Computed values

Al [Fm-3m], random substitution of aluminum by cobalt, 2.9 for every 100 sites of the host lattice, starting from ferromagnetic order | DFT-PBEsol | r.m.s. atomic displacement √⟨u²⟩ relative to the lattice sites 0.09 Å | largest principal strain against the equal-volume perfect lattice in any cell, good to 2 points 0.6 %
Cu [Fm-3m], random substitution of copper by rhenium, concentration of 12.0 per 100 host sites | DFT-PBEsol | r.m.s. atomic displacement √⟨u²⟩ relative to the lattice sites 0.07 Å | largest principal strain against the equal-volume perfect lattice in any cell, good to 2 points 0.5 %
Al₃Y [P6₃/mmc], anti-site disordering, S_LRO = 0.75, versus 1 for the ordered crystal and 0 for random site occupancy | DFT-PBEsol (remark: the lattice partly rebuilt itself on relaxing) | r.m.s. atomic displacement √⟨u²⟩ relative to the lattice sites 0.40 Å | largest principal strain against the equal-volume perfect lattice in any cell, good to 2 points 2.1 %
CoSi [P2₁3], anti-site disordering, long-range order parameter S = 0.75 (S = 1 fully ordered, S = 0 fully random), ferromagnetic starting moments | DFT-PBEsol | r.m.s. atomic displacement √⟨u²⟩ relative to the lattice sites 0.29 Å | largest principal strain against the equal-volume perfect lattice in any cell, good to 2 points 1.7 %
TiSi2 [Fddd], randomly placed Mo atoms on Ti sites, 2.9 per 100 lattice sites, or 9% of the Ti sites | DFT-PBEsol | r.m.s. atomic displacement √⟨u²⟩ relative to the lattice sites 0.02 Å | largest principal strain against the equal-volume perfect lattice in any cell, good to 2 points 0.2 %
RhAl [Pm-3m], random substitution of rhodium by tungsten, 11.8 defects per 100 lattice sites, i.e. 24% of the Rh sublattice | DFT-PBEsol | r.m.s. atomic displacement √⟨u²⟩ relative to the lattice sites 0.12 Å | largest principal strain against the equal-volume perfect lattice in any cell, good to 2 points 0.5 %
Rh [Fm-3m], randomly placed W atoms on Rh sites, 5.8 per 100 lattice sites | DFT-PBEsol | r.m.s. atomic displacement √⟨u²⟩ relative to the lattice sites 0.03 Å | largest principal strain against the equal-volume perfect lattice in any cell, good to 2 points 0.1 %
Al₃Zr [Pm-3m], anti-site disordering, S_LRO = 0.00, versus 1 for the ordered crystal and 0 for random site occupancy | DFT-PBEsol (remark: the lattice partly rebuilt itself on relaxing; a cell changed shape, which a film might not allow) | r.m.s. atomic displacement √⟨u²⟩ relative to the lattice sites 0.59 Å | largest principal strain against the equal-volume perfect lattice in any cell, good to 2 points 26.0 %